Simulation summary

Hg5STe4 (R3m)
functional: Stillinger-Weber (force field)
remark: without LO-TO splitting
maximum zone-center phonon frequency (no LO-TO splitting): 312 cm⁻¹